Within HSE06, Al₂MnV (F4̄3m) (-2% axial strain in the [110] direction) is found to have an average volume per atom of 12.5 Å³ per atom.
SnIrHfLi (F4̄3m) was studied in mBEEF, where its electron effective mass m* equals 5.60 m_e.
Within PET-OMAD-S (machine-learned potential), TiHfN₂O (I4mm) is found to have an average volume per atom of 15.4 Å³ per atom.
RaNa₄P₂ (R3̄m) (uniaxially strained by -3% along [11̄00], zero transverse strain) was studied in HSE06, where its calculated energy gap equals 1.38 eV.
δ-AuSn (P63/mmc) was studied in vdW-DF3-opt1, where its lowest Γ-point phonon frequency excluding acoustic modes (imaginary reported as negative) equals 52.70 1/cm.
Mg₄KAs₃ (P4/mmm) was studied in PET-MAD-S 1.6+D3(BJ) (machine-learned potential), where its bulk modulus B0 equals 30 GPa.
Within PBEsol, Zn₆ScMg₂ (P6/mmm) is found to have a calculated energy gap of 0.00 eV.
Within PET-OMAD-S (machine-learned potential), TaNb2AsBi2 (Imm2) (remark: without LO-TO splitting) is found to have an ω_max(Γ) of 241 1/cm.
MgHf2Au3 (P4/mmm) was studied in mBEEF, where its calculated energy gap equals 0.00 eV.
NbSrSbO₆ (Cm) was studied in PBEsol, where its GH equals 43.19 GPa, its Young's modulus (Voigt–Reuss–Hill average) equals 111.3 GPa, its VRH Poisson's ratio equals 0.288, its isotropic aggregate VP equals 5.399 km s⁻¹ and its transverse wave speed cT in a polycrystalline solid equals 2.945 km s⁻¹.
Zn₂Au₂YMg (P3̄m1) was studied in HSE12s (remark: without LO-TO splitting), where its ω_max(Γ) equals 234 1/cm.
Within r2SCAN, PdAu₂SrGe (Imm2) is found to have a volumetric mass density of 10.41 g/cc, a mean nearest-neighbour distance of 2.656 Å, a lattice parameter a of 4.253 Å, a b-axis length of 4.458 Å, a lattice parameter c of 11.11 Å and an average nearest-neighbor distance at the 4-coordinate Pd site of 2.661 Å.